{"compound": "freestanding ZrO2 membrane with (111) faces and 5 cation layers, derived from the polar oIII polymorph (Pca2_1)", "system": "P_s along c, 1 × (NH2⁻ on the + face, H⁺ on the − face) adsorbed per cell of area 46 Å²", "method": "r²SCAN+rVV10", "remark": "not checked against measurements", "average bond length of OH coordinated to 2 cations on the negatively polarized surface [Å]": 2.22, "mean Bader charge on OH bonded to 2 cations at the negative polar face [e]": -0.71}
{"compound": "freestanding Hf0.5Zr0.5O2 membrane with (111) faces and 3 cation layers, derived from the polar oIII polymorph (Pca2_1)", "system": "P ∥ c, alternating Hf/Zr planes, 1 × (OH⁻ on the P+ face, H⁺ on the P− face) adsorbed per 45 Å²", "method": "r²SCAN+rVV10", "remark": "not checked against measurements", "mean length of the bonds from OH to its 2 coordinating metal ions at the positive polar termination [Å]": 2.26, "mean Bader charge of μ_2-OH on the face at the positive end of the polarization [e]": -0.69}
{"compound": "freestanding HfO2 membrane with (101) faces and 5 cation layers, derived from the tetragonal P42/nmc polymorph", "system": "planes indexed using lattice constants 3.6, 3.6, 5.2 Å, after adsorption of 2 H2O on each face of the 45 Å² cell", "method": "r²SCAN+rVV10", "remark": "not checked against measurements; it may have no barrier to the lower form; only metastable", "average bond length d_avg between surface OH and its 2 coordinating cations [Å]": 2.12, "average net charge from Bader analysis of surface OH attached to 2 metal centers [e]": -0.68}
{"compound": "substrate-free (010) film of beta-Ga2O3 (C2/m) made up of 10 cationic layers", "system": "planes indexed using lattice constants 12.2, 3.0, 5.8 Å, after adsorption of 3 HCl on each face of the 69 Å² cell", "method": "r²SCAN+rVV10", "remark": "not checked against measurements; sensitive to the arrangement of H", "average bond length of 2-fold cation-coordinated OH at the termination with the higher vacuum level [Å]": 1.92, "average net Bader charge of OH with 2 cation neighbors at the higher-vacuum-level surface [e]": -0.62}